With a mean-field microkinetic model on RPBE//rev-vdW-DF2 (worse than guessing on published processes), we obtain for thermal ALD of NiSi on Ni/Si-terminated NiSi(010) (axes b < a < c) from Ni(CH2CHCH2)2, then SiH3CH3 (doses: 10 Pa for 2 s then 100 Pa for 10 s, with 5 s purges) (remark: this model missed its lab check; growth from the precursor alone may be false; the precursor already loosens a ligand as it lands; the model has no sink for the precursor's carbon, so any that stays limits growth; saturation is unsure, as dense layers rebuild the surface; no growth of NiSi, with solid C favoured; that may be false, as this functional puts deposition too far uphill) a net Ni gain per ALD cycle at a substrate temperature of 100 °C of 0.00 atoms/nm² and a net Si gain per ALD cycle at a substrate temperature of 100 °C of 0.00 atoms/nm². Calculations on thermal Ni ALD on Ni(111) with Ni(tmeda)Cl2 as the precursor and CH3CH(CH3)OH as the co-reactant (doses: 10 Pa for 2 s then 100 Pa for 10 s, with 5 s purges, tmeda: tetramethylethylenediamine) with a mean-field microkinetic model on rev-vdW-DF2 (worse than guessing on published processes) (remark: this model missed its lab check; may miss an oxide, with no Hubbard U; the model has no sink for the precursor's carbon, so any that stays limits growth; no growth of Ni; that may be false, as this functional puts deposition too far uphill) yield a net Ni gain per ALD cycle at a substrate temperature of 100 °C of 0.00 atoms/nm², a net Ni gain per ALD cycle at a substrate temperature of 200 °C of 0.00 atoms/nm², a net Ni gain per ALD cycle at a substrate temperature of 300 °C of 0.00 atoms/nm² and a net Ni gain per ALD cycle at a substrate temperature of 400 °C of 0.0093 atoms/nm².